Within LC-ωPBE-D3(BJ)/SMD//B3LYP-D4, the cleavage of the Si–O bond in the Ga silicate model cluster Si(OH)3-OGa(OH)2(H2O) by aqueous H3PO4 (3 additional explicit water molecules, 1 M etchant, associative mechanism) (remark: this method missed its lab check; includes the metal's uptake of water; the metal may hold too few waters; forms with a further bridge, which can be much lower, were left out) is found to have a Gibbs free energy change at 25 °C from the separated reactants to transition state 1 (Si-O bond-forming step) of 45.5 kJ/mol and a G(adduct intermediate) − G(separated reactants) at 25 °C of 22.5 kJ/mol.

Within binary-encounter-Bethe (BEB) theory on Hartree-Fock orbitals with an ωB97M-V threshold, gaseous Hf(OiPr) (name: isopropoxohafnium) (remark: not checked against measurements; its ionization threshold is unsure) is found to have an electron-impact total ionization cross section (TICS) at 8 eV of 1.38 Å², an electron-impact total ionization cross section (TICS) at 10 eV of 2.91 Å², an electron-impact total ionization cross section (TICS) at 12 eV of 4.08 Å² and an electron-impact total ionization cross section (TICS) at 15 eV of 5.77 Å².